First-principles data

Within revPBE+D3, potassium thioantimonate (space group Cmc2₁, No. 36) is found to have a highest phonon at Γ with LO-TO splitting of 375 cm⁻¹.